With r2SCAN+rVV10//rev-vdW-DF2, we obtain for the cleavage reaction Si2H6(a) → 2 SiH3(a) on the (CH3)3CN-covered Mo(110) facet (2.9 (CH3)3CN per square nanometre) (slab cell with a surface area of 1.75 nm²) (remark: the same calculation in rev-vdW-DF2 missed its lab check on clean surfaces' barriers; an adsorbed state may be short-lived; the path may rise further; only an estimate, as no saddle converged) an ETS − E(separately adsorbed products) of 4.52 eV.
With rev-vdW-DF2, we obtain for the reaction RuF* → Ru* + F* on Ru(0001) precovered with 7.9 SiF per nm² (1.02 nm² cell) (remark: this method missed its lab check on clean surfaces' barriers; the layer has a lower arrangement that the search missed; the barrier may be too high, as the path starts above the reactants' lowest state; counts from the reactant's rearranged layer; the top may be too high, as its layer is in a higher form than the reactant's; the search may have missed a lower arrangement of the layer; a lower path, on which other bonds change too, may exist) an ETS − E(separately adsorbed products) of 1.86 eV and a ΔEa,app (covered − clean), with gas-phase reference states of 1.14 eV.
Calculations on the dissociation of adsorbed SiH4 into adsorbed SiH3 and H on F-covered, Si-terminated tetragonal MoSi2(112) (14.5 F nm⁻²) (slab cell with a surface area of 1.24 nm²) with RPBE//rev-vdW-DF2 (remark: the surface itself rearranges; the layer rearranges into a higher form than its reference, and a lower one may exist; an adsorbed state may be short-lived; the layer has a lower arrangement that the search missed; the barrier may be too high, as the path starts above the reactants' lowest state; the saddle has no imaginary mode on a rigid slab; may include a further rebuilding of the surface) yield an ETS − E(separately adsorbed products) of 1.18 eV.